Computed values

K2MgSnSe4 (I-42m), face: (1 0 1)
functional: r²SCAN+rVV10
surface energy of the lowest termination of (101): 0.50 J/m²